First-principles data

- Pt3Cu4 [R3m], +2% biaxial strain in the (0001) plane, other dimensions held: MEAM (force field) energy relative to the unstrained cell 14.64 meV/atom, mean in-plane stress, positive in tension 8.111 GPa
- Ba2InSbP [P21/m]: PBEsol+D3(BJ) density of states within about 0.2 eV of the Fermi level 0.457 states/eV per atom
- MoCu8 [I4/mmm]: r2SCAN (remark: doubtful: it includes the strain energy of another functional's geometry) formation energy 0.18 eV/atom
- RbNbS3 [Amm2]: PBEsol volume 23.6 Å³/atom
- BaMg2Si2O7 [C2/c], uniaxial strain ε = -2% along [100]: r2SCAN energy relative to the unstrained cell 1.294 meV/atom, uniaxial stress, positive in tension -1.605 GPa
- CdPtF6 [P-31c]: r2SCAN density 6.371 g/cm³, mean distance to the nearest neighbour 1.980 Å, lattice constant a 5.076 Å, lattice constant c 9.848 Å, mean distance from the Cd site to its 6 nearest neighbours 2.232 Å [observed: CdPtF6 (LiSbF6 type, R-3): density = 6.28 g/cm³ (powder)]
- La9Rh2Sn3 [P-3m1]: mBEEF density of states within about 0.4 eV of the Fermi level 0.935 states/eV per atom
- CrMn2Co [Fm-3m]: HSE06 (remark: doubtful) theoretical band gap 0.00 eV